Computed values

crystal & space group & case & functional & result \\
\hline
cubic HfNbCr$_{4}$ & F-43m & (110) biaxial strain, ε = +3% & r2SCAN & density 9.093 g cm⁻³; mean distance to the closest neighbouring atom 2.582 Å; shortest Hf–neighbor distance in the first coordination shell 2.858 Å; maximum first-shell bond length around hafnium 3.101 Å; lattice strain Δd/d$_{0}$ of the (110) planes -2.952 % \\
tetragonal ScPdAu & I4mm & - & r2SCAN & density 10.98 g cm⁻³; mean distance to the closest neighbouring atom 2.821 Å; mean bond length at the Au site for 10-fold coordination 2.878 Å \\